{"compound": "gaseous AlH2(NHtBu)", "system": "name: (tert-butylamido)dihydridoaluminium", "method": "PBE0-D3(BJ)//ωB97X-D3(BJ)", "remark": "not checked against measurements; the ion is at best metastable", "AEA [eV]": 0.02, "vertical detachment energy (VDE) of the anion [eV]": 0.69}
{"compound": "gaseous WOCl3(PMe3)", "system": "name: trichlorooxo(trimethylphosphine)tungsten", "method": "ωB97M-V//ωB97X-D3(BJ)", "remark": "not checked against measurements", "AEA [eV]": 1.89}
{"compound": "gaseous NO", "system": "name: nitric oxide", "method": "ωB97M-V//ωB97X-D3(BJ)", "AEA [eV]": 0.11}
{"compound": "gaseous OsO4", "system": "name: osmium tetroxide", "method": "CCSD(T)//ωB97X-D3(BJ)", "remark": "not checked against measurements", "AEA [eV]": 2.13}
{"compound": "gaseous AuI", "system": "name: gold monoiodide", "method": "CCSD(T)//ωB97X-D3(BJ)", "remark": "not checked against measurements", "AEA [eV]": 2.08}
{"compound": "gaseous HfI3", "system": "name: hafnium triiodide", "method": "CCSD(T)//ωB97X-D3(BJ)", "remark": "not checked against measurements; a ground state's spin is unsure", "AEA [eV]": 1.45}
{"compound": "gaseous ZrF4(NH3)", "system": "name: amminetetrafluorozirconium", "method": "B2GP-PLYP-D3(BJ)//ωB97X-D3(BJ)", "remark": "not checked against measurements; the ion is at best metastable; a dipole-bound anion wouldn't show in this basis", "AEA [eV]": -0.09}
{"compound": "gaseous CMe", "system": "name: methylcarbon", "method": "CCSD(T)//ωB97X-D3(BJ)", "AEA [eV]": 0.51}
{"compound": "gaseous TiCl3(SMe)", "system": "name: trichloro(methanethiolato)titanium", "method": "ωB97M-V//ωB97X-D3(BJ)", "remark": "not checked against measurements; unsure, as CCSD(T) disagrees", "AEA [eV]": 2.86, "vertical detachment energy (VDE) of the anion [eV]": 3.21}
{"compound": "gaseous TiCl(OMe)2", "system": "name: chlorodimethoxotitanium", "method": "B2GP-PLYP-D3(BJ)//ωB97X-D3(BJ)", "remark": "not checked against measurements; a ground state's spin is unsure", "AEA [eV]": 0.46, "vertical detachment energy (VDE) of the anion [eV]": 0.94}
{"compound": "gaseous AlEt3", "system": "name: triethylaluminium", "method": "B2GP-PLYP-D3(BJ)//ωB97X-D3(BJ)", "remark": "not checked against measurements; the ion is at best metastable", "AEA [eV]": 0.00, "vertical detachment energy (VDE) of the anion [eV]": 0.71}
{"compound": "gaseous GaCl(Me-amd)", "system": "name: chloro(N,N'-dimethylacetamidinato)gallium", "method": "ωB97M-V//ωB97X-D3(BJ)", "remark": "not checked against measurements", "AEA [eV]": 1.90}
{"compound": "gaseous Ir(NMe3)", "system": "name: (trimethylamine)iridium", "method": "ωB97M-V//ωB97X-D3(BJ)", "remark": "not checked against measurements", "AEA to a weakly bound anionic complex of fragments [eV]": 0.43}
{"compound": "gaseous Mn(CO)4", "system": "name: tetracarbonylmanganese", "method": "B2GP-PLYP-D3(BJ)//ωB97X-D3(BJ)", "remark": "not checked against measurements; the double hybrid and the other functionals disagree; a ground state's spin is unsure; spin-contaminated", "AEA [eV]": 3.55}
{"compound": "gaseous AsMe(NCO)", "system": "name: (isocyanato)(methyl)arsenic", "method": "ωB97M-V//ωB97X-D3(BJ)", "remark": "not checked against measurements", "AEA [eV]": 1.34}
{"compound": "gaseous ZnCl(py)", "system": "name: chloro(pyridine)zinc", "method": "ωB97M-V//ωB97X-D3(BJ)", "remark": "not checked against measurements", "AEA to a weakly bound anionic complex of fragments [eV]": 1.82}
{"compound": "gaseous ClO3", "system": "name: chlorine trioxide", "method": "B2GP-PLYP-D3(BJ)//ωB97X-D3(BJ)", "AEA [eV]": 4.05}
{"compound": "gaseous InH3(NMe3)", "system": "name: trihydrido(trimethylamine)indium", "method": "CCSD(T)//ωB97X-D3(BJ)", "remark": "not checked against measurements; the ion is at best metastable; a dipole-bound anion wouldn't show in this basis", "AEA to a weakly bound anionic complex of fragments [eV]": -0.27}
{"compound": "gaseous Ir(dmae)2", "system": "name: bis(2-dimethylaminoethoxo)iridium", "method": "B2GP-PLYP-D3(BJ)//ωB97X-D3(BJ)", "remark": "not checked against measurements; more diffuse functions might bind the anion more; the ion is at best metastable", "AEA [eV]": -0.01, "vertical detachment energy (VDE) of the anion [eV]": 0.30}
{"compound": "gaseous SiF2ClI", "system": "name: chlorodifluoroiodosilane", "method": "r2SCAN-D4//ωB97X-D3(BJ)", "remark": "not checked against measurements", "AEA [eV]": 1.15, "vertical detachment energy (VDE) of the anion [eV]": 2.79}
{"compound": "gaseous S2F2", "system": "name: disulfur difluoride", "method": "PBE0-D3(BJ)//ωB97X-D3(BJ)", "remark": "this method's mean absolute error is over its lab check's limit", "AEA [eV]": 1.38}
{"compound": "gaseous Ta(NH2)3", "system": "name: triamidotantalum", "method": "B2GP-PLYP-D3(BJ)//ωB97X-D3(BJ)", "remark": "not checked against measurements; spin-contaminated; more diffuse functions might bind the anion more; the ion is at best metastable", "AEA [eV]": -0.19, "vertical detachment energy (VDE) of the anion [eV]": -0.02}
{"compound": "gaseous Al(MeCp)Me2", "system": "name: dimethyl(methylcyclopentadienyl)aluminium", "method": "ωB97M-V//ωB97X-D3(BJ)", "remark": "not checked against measurements; the ion is at best metastable", "adiabatic EA with rearrangement of the anion [eV]": -0.19, "VDE of the anion after isomerisation [eV]": 0.94}
{"compound": "gaseous Ge(SiMe3)Cl2", "system": "name: dichloro(trimethylsilyl)germanium", "method": "ωB97M-V//ωB97X-D3(BJ)", "remark": "not checked against measurements", "AEA [eV]": 2.64}
{"compound": "gaseous Si(NH2)", "system": "name: amidosilicon", "method": "r2SCAN-D4//ωB97X-D3(BJ)", "remark": "not checked against measurements; a ground state's spin is unsure; the ion is at best metastable", "AEA [eV]": 0.17, "vertical detachment energy (VDE) of the anion [eV]": 0.44}
{"compound": "gaseous SnH3(SiH3)", "system": "name: trihydrido(silyl)tin", "method": "PBE0-D3(BJ)//ωB97X-D3(BJ)", "remark": "not checked against measurements; the ion is at best metastable", "AEA [eV]": 0.07, "vertical detachment energy (VDE) of the anion [eV]": 1.24}
{"compound": "gaseous RhCp(chd)", "system": "name: (1,3-cyclohexadiene)(cyclopentadienyl)rhodium", "method": "ωB97M-V//ωB97X-D3(BJ)", "remark": "not checked against measurements; the ion is at best metastable", "adiabatic EA with rearrangement of the anion [eV]": -0.24, "VDE of the anion after isomerisation [eV]": 1.51}
{"compound": "gaseous ZrHCl2", "system": "name: dichlorohydridozirconium", "method": "CCSD(T)//ωB97X-D3(BJ)", "remark": "not checked against measurements; a ground state's spin is unsure", "AEA [eV]": 1.28, "vertical detachment energy (VDE) of the anion [eV]": 1.45}
{"compound": "gaseous CH3CH2CH2CH2CH2CH2", "method": "ωB97M-V//ωB97X-D3(BJ)", "remark": "not checked against measurements", "AEA [eV]": 0.03}
{"compound": "gaseous IrH(CO)", "system": "name: carbonylhydridoiridium", "method": "r2SCAN-D4//ωB97X-D3(BJ)", "remark": "not checked against measurements; includes a large, rough spin-orbit shift", "AEA [eV]": 2.01}
{"compound": "gaseous Mo(O)Me", "system": "name: methyloxomolybdenum", "method": "CCSD(T)//ωB97X-D3(BJ)", "remark": "not checked against measurements; a ground state's spin is unsure", "AEA [eV]": 1.14, "vertical detachment energy (VDE) of the anion [eV]": 1.11}
{"compound": "gaseous SiH3(SH)", "system": "name: (sulfanyl)silane", "method": "B2GP-PLYP-D3(BJ)//ωB97X-D3(BJ)", "remark": "not checked against measurements; the ion is at best metastable", "AEA [eV]": -0.59, "vertical detachment energy (VDE) of the anion [eV]": 1.09}